With r2SCANh, we obtain for BeN2W (Pbca) a ΔHf of -0.89 eV/atom.
With r²SCAN, we obtain for Cu2InScY (P4_2/mnm) a ΔHf of -0.41 eV/atom.
Calculations on Bi2O9S2 (C2) with GGA-PBE yield a ΔHf of -1.33 eV/atom.
With HSE, we obtain for Ag2MnO2 (C2/m) a ΔHf of -0.98 eV/atom.
With r²SCAN, we obtain for B5CrNi3 (Cmcm) a ΔHf of -0.28 eV/atom.
Calculations on Pd3Tl2BiS (R3m) with r²SCAN yield a ΔHf of -0.27 eV/atom.
Calculations on ScCr2B4 (Immm) with r²SCAN yield a ΔHf of -0.56 eV/atom.
With r2SCAN+D4, we obtain for As2Ge2Te5 (P-3m1) a ΔHf of 0.01 eV/atom.
Calculations on Li2NiSi3 (P6_3/mmc) with r²SCAN yield a ΔHf of -0.34 eV/atom.
Calculations on ScTaPt2Sn2 (I-42d) with r²SCAN yield a ΔHf of -0.93 eV/atom.
Calculations on Cu4Li9Nd3 (P4/mmm) with r²SCAN yield a ΔHf of -0.03 eV/atom.
Calculations on BaCuO2 (Cmcm) with r2SCAN+rVV10 yield a ΔHf of -1.89 eV/atom.